{"compound": "Y5Bi4S", "space_group": "I4/m", "method": "r2SCAN+rVV10", "color coordinate L*": 69, "colour parameter a*": -2, "CIELAB yellow-blue coordinate b*": 1, "chroma C*": 2}
{"compound": "ScMgNiZn", "space_group": "F-43m", "method": "DFT (r2SCAN)", "color coordinate L*": 73, "colour parameter a*": 10, "CIELAB yellow-blue coordinate b*": 3, "chroma C*": 10}
{"compound": "Ni8Ge2Si", "space_group": "C2/m", "method": "DFT (r2SCAN)", "color coordinate L*": 78, "colour parameter a*": 2, "CIELAB yellow-blue coordinate b*": 7, "chroma C*": 7}
{"compound": "NiAu2Zn5", "space_group": "I4/mmm, No. 139", "method": "DFT (r2SCAN)", "color coordinate L*": 79, "colour parameter a*": 1, "CIELAB yellow-blue coordinate b*": -3, "chroma C*": 3}
{"compound": "Ti2NbRh5", "space_group": "Pbam, No. 55", "method": "DFT (r2SCAN)", "color coordinate L*": 80, "colour parameter a*": 1, "CIELAB yellow-blue coordinate b*": -2, "chroma C*": 2}
{"compound": "TiCu3Au4", "space_group": "Pmma", "method": "DFT (r2SCAN)", "color coordinate L*": 81, "colour parameter a*": 1, "CIELAB yellow-blue coordinate b*": -5, "chroma C*": 5}
{"compound": "La8Ir3PdAu4", "space_group": "R-3m, No. 166", "method": "DFT (r2SCAN)", "color coordinate L*": 77, "colour parameter a*": 15, "CIELAB yellow-blue coordinate b*": 19, "chroma C*": 24}
{"compound": "YbRh2Si2", "space_group": "I4/mmm", "method": "DFT (r2SCAN)", "color coordinate L*": 78, "colour parameter a*": -3, "CIELAB yellow-blue coordinate b*": 10, "chroma C*": 10}
{"compound": "ScPtP", "space_group": "Pnma", "method": "DFT (r2SCAN)", "color coordinate L*": 76, "colour parameter a*": -1, "CIELAB yellow-blue coordinate b*": 1, "chroma C*": 2}
{"compound": "BaMg3Au2", "space_group": "P6/mmm, No. 191", "method": "DFT (r2SCAN)", "color coordinate L*": 89, "colour parameter a*": 0.00, "CIELAB yellow-blue coordinate b*": 5, "chroma C*": 5}
{"compound": "La2Cu3Ga5", "space_group": "P-4m2", "method": "DFT (r2SCAN)", "color coordinate L*": 83, "colour parameter a*": -1, "CIELAB yellow-blue coordinate b*": 4, "chroma C*": 4}
{"compound": "Nb3Mo3Si2", "space_group": "R32", "method": "DFT (r2SCAN)", "color coordinate L*": 81, "colour parameter a*": -1, "CIELAB yellow-blue coordinate b*": 1, "chroma C*": 2}
{"compound": "ReGa3", "space_group": "P4_2/mnm, No. 136", "method": "DFT (r2SCAN)", "color coordinate L*": 68, "colour parameter a*": 1, "CIELAB yellow-blue coordinate b*": -1, "chroma C*": 1}
{"compound": "In2Ga4Sn", "space_group": "Cmmm, No. 65", "method": "DFT (r2SCAN)", "color coordinate L*": 96, "colour parameter a*": 0.00, "CIELAB yellow-blue coordinate b*": -1, "chroma C*": 1}
{"compound": "MgPd7Si2", "space_group": "I4/mmm, No. 139", "method": "DFT (r2SCAN)", "color coordinate L*": 82, "colour parameter a*": 0.00, "CIELAB yellow-blue coordinate b*": 5, "chroma C*": 5}
{"compound": "Ba2Rh2Ir3B4", "space_group": "Fmmm, No. 69", "method": "DFT (r2SCAN)", "color coordinate L*": 73, "colour parameter a*": 2, "CIELAB yellow-blue coordinate b*": 6, "chroma C*": 6}
{"compound": "TiTaBi", "space_group": "P4/nmm", "method": "r2SCAN+rVV10", "color coordinate L*": 72, "colour parameter a*": 3, "CIELAB yellow-blue coordinate b*": -6, "chroma C*": 6}
{"compound": "BaYCu10", "space_group": "Pmmm", "method": "DFT (r2SCAN)", "color coordinate L*": 80, "colour parameter a*": 4, "CIELAB yellow-blue coordinate b*": 5, "chroma C*": 7}
{"compound": "FeNiPt2", "space_group": "P4/mmm, No. 123", "method": "DFT (r2SCAN)", "color coordinate L*": 84, "colour parameter a*": -1, "CIELAB yellow-blue coordinate b*": -1, "chroma C*": 1}
{"compound": "MgZr2Zn6", "space_group": "P6/mmm", "method": "DFT (r2SCAN)", "color coordinate L*": 78, "colour parameter a*": 2, "CIELAB yellow-blue coordinate b*": 0.00, "chroma C*": 2}
{"compound": "La2Rh6GeB", "space_group": "Pmmn, No. 59", "method": "DFT (r2SCAN)", "color coordinate L*": 78, "colour parameter a*": 1, "CIELAB yellow-blue coordinate b*": 2, "chroma C*": 2}
{"compound": "ordered Mg0.5Zn0.5Ni", "space_group": "I4/mmm, No. 139", "method": "DFT (r2SCAN)", "color coordinate L*": 80, "colour parameter a*": -1, "CIELAB yellow-blue coordinate b*": 17, "chroma C*": 17}
{"compound": "CuPtSe3", "space_group": "C2/m, No. 12", "method": "DFT (r2SCAN)", "color coordinate L*": 75, "colour parameter a*": 1, "CIELAB yellow-blue coordinate b*": -3, "chroma C*": 4}
{"compound": "Ba2SrSbO6", "space_group": "Fm-3m, No. 225", "method": "DFT (r2SCAN)", "color coordinate L*": 31, "colour parameter a*": -1, "CIELAB yellow-blue coordinate b*": -7, "chroma C*": 7}